Q: What does PET-OMat-S (machine-learned potential) give for La3FeIn (space group Pm-3m)?
A: The atomic volume is 29.8 Å3/atom.

Task: estimate the GGA-PBEsol result for ordered Sr0.5Ca0.5Ni2F6 (space group C2/m) ((001) biaxial strain, ε = +1%).
Answer: largest local magnetic moment (spin contribution) 1.693 Bohr magnetons, elastic strain energy 0.560 meV per atom and mean in-plane stress σ_∥ (positive = tensile) 0.969 GPa

Task: estimate the r²SCAN result for A15 Ta3Au (space group Pm-3n).
Answer: B_0 217 GPa

Q: What does BEEF-vdW give for ordered In0.875Ga0.125Se0.5S0.5 (space group P3m1) (+0.75% uniaxial deformation along [0001])?
A: The calculated minimum vertical band gap is 0.814 eV.

Q: What does GGA-PBEsol give for epsilon-NTa (space group P-62m) (+3% uniaxial deformation along [1-100])?
A: The elastic strain energy is 13.39 meV per atom and the tension-positive uniaxial stress is 12.71 GPa.

Task: estimate the GGA-PBEsol result for Cu2Sn2U (space group P4/nmm).
Answer: total magnetic moment per atom 0.52 Bohr magnetons per atom

Task: estimate the HSEsol result for matlockite-type BaFI (space group P4/nmm).
Answer: calculated electronic band gap 4.79 eV

Task: estimate the PET-MAD-S 1.6 (machine-learned potential) result for As2In5N2P (space group R3m).
Answer: atomic volume 22.2 Å3/atom

Q: What does r²SCAN give for Cr2MnO6Sn (space group R3)?
A: The atomic volume is 10.7 Å3/atom.

Q: What does rev-vdW-DF2 give for In6S4Se2Te3 (space group Cm)?
A: The theoretical density is 5.516 g cm⁻³, the avg. NN distance r_NN is 2.652 Å, the a-axis lattice constant is 21.28 Å, the unit-cell parameter b is 4.011 Å, the lattice constant c is 9.998 Å and the cell angle beta (conventional cell) is 106.7 degrees.

Task: estimate the GGA-PBEsol result for orthorhombic SnTi3 ((001) biaxial strain, ε = -4.5%).
Answer: calculated electronic band gap 0.00 eV

Q: What does GGA-PBEsol give for ordered Sc2Ni3Sn0.5Ge1.5 (space group Pm) (under 3 GPa pressure)?
A: The N(E) within ~0.4 eV of E_F is 0.637 states/eV per atom.

Q: What does vdW-DF3-opt2 give for Xe (space group Fm-3m)?
A: The atomic volume is 57.1 Å3/atom.

Task: estimate the GGA-PBEsol result for Mo2C (space group P-31m).
Answer: N(E) within ~0.2 eV of E_F 0.647 states/eV per atom

Task: estimate the HISS result for Zr2CrTi2Mn (space group Cmcm) (remark: doubtful: it relaxed to a cell whose proportions differ from the given one's by over 8%).
Answer: N(E) within ~0.4 eV of E_F 0.609 states/eV per atom

Task: estimate the r²SCAN result for NbO5Sb (space group P4/nmm) (fixed NbVO5 cell).
Answer: avg. NN distance r_NN 1.831 Å and average of the 4 shortest interatomic distances from the Sb site 1.847 Å